At the HSE06-D3(BJ)//r2SCAN+rVV10 level, the etch step *HfBr + HBr(g) → *HfBr-Br + H (on 1 O) (HBr splitting its H-Br bond; once the site has reacted with 1 HBr) on clean (-111) facet of m-HfO2 (cell area 1.31 nm²) (remark: not checked against measurements; other bonds change too; the product isn't quite the equation's) shows a reaction energy (from the separated reactants to the product) of -1.11 eV.
According to HSE06, an oxygen–aluminum divacancy (V_O–V_Al) in α-Al2O3 in R-3c (lowest-energy structure taken separately for each charge) (remark: the supercell may bias an open shell's anisotropy; not checked against measurements) has a change in formation energy at a hydrostatic volume change of -1.5% (charge 0) of 89 meV, a change in formation energy at a hydrostatic volume change of +1.5% (charge 0) of -106 meV, a change in formation energy at -2% biaxial strain in the (001) plane (charge 0) of 57 meV, a change in formation energy at +2% biaxial strain in the (001) plane (charge 0) of -244 meV, a change in formation energy at -1% strain under uniaxial stress along [100] in the most favourable orientation (charge 0) of -24 meV and a change in formation energy at +1% strain under uniaxial stress along [100] in the most favourable orientation (charge 0) of -87 meV.
According to a mean-field microkinetic model on rev-vdW-DF2 (worse than guessing on published processes), thermal ALD cycle Ru3(CO)12/purge/O3/purge/H2/purge for Ru growth on Ru(0001) (doses: 10 Pa for 2 s then 100 Pa for 10 s then 100 Pa for 10 s, with 5 s purges) (remark: this model missed its lab check; the model has no sink for the precursor's carbon, so any that stays limits growth; no sign that the precursor is stable; rests on which adsorbates are assumed to crowd each other; the film may be impure) has a highest temperature of the ALD window (scanned from 50 to 400 °C) of 75 °C.
At the unimolecular rate theory on ωB97M(2)//PBE0-D3(BJ) level, gaseous CH3CHO (N2 bath gas at 100 Pa, reactant at 10 Pa) (remark: the same calculation in ωB97M-V missed its lab check on main-group rates; faster routes may be missing) shows a log10 of an upper bound on the total one-step unimolecular decomposition rate in s⁻¹ (100 °C) of -32.9, a log10 of an upper bound on the total one-step unimolecular decomposition rate in s⁻¹ (200 °C) of -22.7, a log10 of an upper bound on the total one-step unimolecular decomposition rate in s⁻¹ (300 °C) of -16.1 and a log10 of an upper bound on the total one-step unimolecular decomposition rate in s⁻¹ (400 °C) of -11.6.
At the PBEsol level, rock-salt Ga0.75Sc0.25N doped with 8.33 at.% Y (cation basis) (fully relaxed, single Ga32Sc12Y4N48 SQS) (remark: not checked against measurements) shows a lattice constant a of 4.361 Å.
At the r²SCAN level, Au migration by the vacancy mechanism in WSi2 in I4/mmm (on W's site, paired with a vacancy of W) (remark: not checked against measurements; an upper bound; activation energies built on it missed their lab check) shows a migration barrier (within the (001) plane) of 6.93 eV, a upper bound on the migration barrier (in all three dimensions) of 7.91 eV and a top of the highest hop in which the guest moves (above the lowest guest-vacancy pair) of 2.23 eV.
According to rev-vdW-DF2 on r2SCAN+rVV10 geometries, the reaction Si-O + H2O → Si-OH + H-O of one molecule with one Si-O bond in a-Zn2SiO4 (one typical bond, r(Si–O) = 1.66 Å, CN(attacked Si) = 4 O, CN(leaving O) = 2 Si + 1 Zn, θ at O = 120°, 121° relative to the bond) (remark: barely checked against measurements; a learned potential made the glass; other bonds change too; probably about 0.2 eV too low, to judge by coupled cluster on molecules; the search is unsure in glasses with a metal; the highest of 2 saddles; includes the molecule's move from another atom, where it may react more easily) has an activation barrier (from the molecule's lowest state beside the bond) of 1.52 eV.
According to LAK on r2SCAN geometries, an O vacancy (charge +1; the missing O was bonded to 2 Ga and 1 Zn; nearest metals Ga at 1.6 Å, Zn at 1.7 Å, Ga at 2.1 Å, Zn at 3.6 Å and Zn at 3.6 Å) in a-InGaZnO4 cooled at a rate of 3 × 10¹² K/s (remark: not checked against measurements; a learned potential made the glass; this form is never the stable one in HSE06) has a standard deviation of the whole ESR pattern from In, Ga and H hyperfine splittings of 59.1 mT, a standard deviation of the whole ESR pattern from In, Ga and H hyperfine splittings (without the nucleus that adds most) of 6.4 mT and a participation ratio of the spin (as a share of a cell of about 170 atoms) of 0.047.
According to r2SCAN+rVV10, an unsupported (-111) nanosheet comprising 5 cationic layers of m-Hf0.5Zr0.5O2 (P21/c) (alternating planes of hafnium and zirconium, subjected to a biaxial strain of +3%, pristine surfaces) (remark: not checked against measurements; the k-mesh can miss a band edge) has an electron affinity (from the bulk band edge, mean of both faces) of 2.71 eV.
At the RPBE on rescaled rev-vdW-DF2 geometries level, Ge substituting for one Rh atom at a depth of 4.0 Å in Rh(110) (remark: the same calculation in rev-vdW-DF2 missed its lab check on pure metals) shows a substitution energy (Ge taken from solid Ge, Rh returned to solid Rh) of -0.78 eV and a segregation energy (from the like site 5.2 Å deep, negative if this site is favored) of -0.03 eV.
According to ωB97X-D3(BJ), the transition state of the gas-phase oxidative addition Ru(C2H5)Cp(CO) + H2 → RuH2(C2H5)Cp(CO) (step 1 of 2 along the singlet reaction coordinate) has a H-H distance (bond that the reaction breaks) of 0.76 Å, a H-H Mayer bond order (bond that the reaction breaks) of 0.94, a Ru-H distance (shorter bond that the reaction forms) of 2.75 Å, a Ru-H Mayer bond order (shorter bond that the reaction forms) of 0.06, a Ru-H distance (longer bond that the reaction forms) of 3.39 Å and a Ru-H Mayer bond order (longer bond that the reaction forms) of 0.04.
According to B2GP-PLYP-D3(BJ)//ωB97X-D3(BJ), the gas-phase dissociative ionization e⁻ + Si(vinyl)Cl → SiCl⁺ + C2H3 + 2 e⁻ (remark: not checked against measurements) has a thermochemical threshold energy at 0 K of 10.87 eV.
At the rev-vdW-DF2//r2SCAN+rVV10 level, the reaction Zr(hfac)* + 3 F* → Zr vacancy + ZrF3(hfac)(g) at a top Zr atom (originally bonded to 6 F) on β-ZrF4(-111) (1.80 nm² cell) (remark: not checked against measurements) shows a desorption energy of the etch product of 2.02 eV.
According to r2SCAN-D4//ωB97X-D3(BJ), electron-impact cracking of IrH(CO) gas to IrH⁺ + CO + 2e⁻ (remark: not checked against measurements; includes a large, rough spin-orbit shift) has a thermochemical threshold energy at 0 K of 11.64 eV.
At the DD-RSH-CAM level, Ru at an interstitial site (Ru_i) in bixbyite In2O3 shows a distance from the Ru atom to its nearest neighbour, O (charge +5) of 1.90 Å, a distance from the Ru atom to its nearest neighbour, O (charge +4) of 1.91 Å, a distance from the Ru atom to its nearest neighbour, O (charge +3) of 2.02 Å and a distance from the Ru atom to its nearest neighbour, O (charge +2) of 2.14 Å.
At the PBEsol on rescaled r2SCAN geometries level, a freestanding [111]-oriented nanowire, 1.55 nm in diameter, of AlRh in Pm-3m (74-atom Al37Rh37 repeat unit, axial transport at 300 K) (remark: not checked against measurements; a slightly lower magnetic state may exist; the k-mesh may miscount a channel) shows a ballistic conductance of 8.87 G₀, a ballistic conductance per cross-sectional area of 0.364 ×10¹⁵ S/m², a ratio to the bulk's ballistic conductance per area of 0.847 and a ratio to the bulk's conductivity (at the same constant relaxation time) of 0.255.
According to LAK + Boltzmann transport with a constant mean free path, InPd5As in P4/mmm (crystal structure from r2SCAN) (remark: not checked against measurements) has a transverse orbital magnetoresistance Δρ/ρ (averaged over three axes, with field times mean free path at 100 T nm) of 1.5 %, a transverse orbital magnetoresistance Δρ/ρ (averaged over three axes, with field times mean free path at 1000 T nm) of 42 %, a longitudinal orbital magnetoresistance Δρ/ρ (averaged over three axes, with field times mean free path at 100 T nm) of 0.30 % and a longitudinal orbital magnetoresistance Δρ/ρ (averaged over three axes, with field times mean free path at 1000 T nm) of 10 %.
At the r2SCAN with half a core hole level, an O atom (of a hydroxyl; neighbours In at 2.20 Å (which has 5 O), In at 2.21 Å (6 O), In at 2.38 Å (6 O); H at 1.009 Å; 1.01 Å from the defect) at interstitial H (charge +1; as a hydroxyl; nearest metals In at 2.6 Å, In at 2.6 Å, In at 2.8 Å, In at 2.9 Å and In at 3.1 Å) in amorphous In-Ga-Zn oxide (In:Ga:Zn = 3:1:1) (1 eV broadening, energy scale calibrated to ZnO's measured peak) (remark: not checked against measurements; a learned potential made the glass) shows a peak cross-section of the O K-edge absorption (1st of 2 peaks) of 0.83 Mb and a peak cross-section of the O K-edge absorption (2nd of 2 peaks) of 1.56 Mb.
At the transition-state theory on ωB97M(2)//PBE0-D3(BJ) with Lindemann falloff level, the gas-phase reaction NHCHCHNH → NHCHCN + H2 (remark: the same calculation in ωB97M-V missed its lab check on main-group rates) shows a log10 of the rate constant in s⁻¹ (300 °C, in 100 Pa of N2) of -23.2.
At the BEEF-vdW on rescaled rev-vdW-DF2 geometries level, sulfur incorporated at one Al lattice site 1.1 Å beneath the Al3Ti(110) surface (Al-terminated) (remark: the same calculation in rev-vdW-DF2 missed its lab check on pure metals) shows a substitution energy (S taken from gaseous H2S minus H2, Al returned to solid Al) of -0.17 eV and a segregation energy (from the like site 4.0 Å deep, negative if this site is favored) of 0.04 eV.
At the rev-vdW-DF2 level, MoH2(cyclo[CCHCHCHCH])Cp adsorbed on Mo(111) shows a shortest bond from adsorbate Mo to surface Mo of 2.51 Å, a shortest bond from adsorbate C to surface Mo of 2.30 Å, a shortest bond from adsorbate H to surface Mo of 1.92 Å, a longest C-C bond length within the adsorbate of 1.49 Å, a longest Mo-C bond length within the adsorbate of 2.45 Å and a longest Mo-H bond length within the adsorbate of 1.99 Å.
At the HSE06 level, Cd on Si's site in diamond cubic Si in Fd-3m (in its lowest form at each charge) (remark: the spin is unsure) shows an isotropic principal value of the elastic dipole (positive if it expands the crystal) (charge +1, Fermi level at the valence band top) of 7.1 eV.
At the harmonic transition-state theory on r2SCAN+rVV10//rev-vdW-DF2 level, the reaction C2H5* → CH3CH* + H* on Ni/Si-terminated NiSi(111) (remark: the same calculation in rev-vdW-DF2 missed its lab check on barriers; the barrier may be too low, as DFT didn't follow the whole path) shows a log10 of the forward rate constant in s⁻¹ (200 °C) of -0.6, a log10 of the forward rate constant in s⁻¹ (300 °C) of 1.7, a log10 of the forward rate constant in s⁻¹ (400 °C) of 3.4 and a log10 of the backward rate constant in s⁻¹ (300 °C, per site at unit coverages) of 1.6.
According to r2SCAN+rVV10, one Pb atom on free-standing pristine monolayer 1T-HfS2 (remark: not checked against measurements; may not be converged; assumes that the spin changes freely) has a barrier to pass through the sheet from where it lands of 5.01 eV.
At the scalar-relativistic r2SCAN level, an isolated Xe⁰–W⁰ atom pair (best candidate found for the electronic ground state) shows an energy of the next electron configuration found above the lowest (1.1 Å apart) of 0.86 eV, an energy of the next electron configuration found above the lowest (1.2 Å apart) of 0.82 eV, an energy of the next electron configuration found above the lowest (1.3 Å apart) of 0.15 eV, an energy of the next electron configuration found above the lowest (1.4 Å apart) of 0.01 eV, an energy of the next electron configuration found above the lowest (1.5 Å apart) of 0.25 eV and an energy of the next electron configuration found above the lowest (1.6 Å apart) of 0.72 eV.
At the ωB97M-V//ωB97X-D3(BJ) level, gaseous NiCl2(NMe3) (name: dichloro(trimethylamine)nickel) shows a Ni 3d share of the extra electron's orbital in the relaxed anion of 91 %, a Cl 3p share of the extra electron's orbital in the relaxed anion of 8 % and a root-mean-square radius of the extra electron's orbital in the relaxed anion of 1.1 Å.
According to rev-vdW-DF2//r2SCAN+rVV10, the reaction O-[C4H12NSi]* + Hf(MeCp)2Me(OMe) → O-Hf(MeCp)2(OMe)* + [C4H12NSi]Me (Hf(MeCp)2Me(OMe) = methoxo(methyl)bis(methylcyclopentadienyl)hafnium) at a full inhibitor layer of bis(dimethylamino)dimethylsilane (bound by SiMe2(NMe2)2 + H* → SiC4H12N* + C2H7N; 2.1 per nm²) on amorphous SiO2 with 4.1 OH per 100 Å² of surface (supercell area of 1.45 nm²) (remark: not checked against measurements; a higher saddle may lie on the way; an unconfirmed saddle; one patch of a glass that a learned potential made; the slab has a lower form) has a transition-state energy (relative to the separated reactants) of 1.98 eV and an activation barrier (from the adsorbed state) of 2.86 eV.
According to PBE0-D3(BJ), the gas-phase reaction ZnH(NiPr2) → ZnH2 + iPrN=CMe2 has a magnitude of the transition state's imaginary frequency of 737 cm-1, a C-H distance in the transition state (breaking bond) of 1.638 Å, a Zn-N distance in the transition state (breaking bond) of 2.040 Å and a Zn-H distance in the transition state (forming bond) of 1.695 Å.
At the r2SCAN+rVV10 level, SiCl4 adsorbed on bare β-Ga2O3(010) (coverage 0.73 per nm², intact) (remark: the surface is metastable, as it has a lower form; at best metastable, as a reacted form is lower in r2SCAN+rVV10) shows a net Bader charge on the adsorbate of 0.19 e and a vacuum level shift on adsorption of 0.69 eV.
At the PBEsol level, Cl on As's site in zinc-blende GaAs in F-43m (neutral, Cl relaxed off the site) (remark: rough, as an atom is too loosely held to be harmonic) shows a stretching force constant between Cl and Ga (the 2 nearest Ga among the neighbors of Cl and of its starting site) of 1.8 eV/Å² and a stretching force constant between Cl and Ga (the 3rd to 4th nearest Ga among the neighbors of Cl and of its starting site) of 0.7 eV/Å².
According to CCSD(T)//ωB97X-D3(BJ), the gas-phase dissociative electron attachment e⁻ + V(O)Me2 → V(O)Me⁻ + CH3 (remark: not checked against measurements; some of this molecule's thresholds have a large triples correction) has a thermochemical threshold energy at 0 K of 1.46 eV.
At the HSE06 level, V_O + 2 H near the a-SiO2/a-InGaZnO4 interface (within non-crystalline InGaZnO4, 2.2 Å from interface no. 1) (remark: one site in one model; one charge is only metastable; the glass itself may hold the carrier; the passivant doesn't stay bonded at the defect; includes a wider rearrangement of the stack; an unsure charge correction; this method missed its lab check) shows a transition level above valence band of amorphous InGaZnO4 (+4/+2) of 3.00 eV.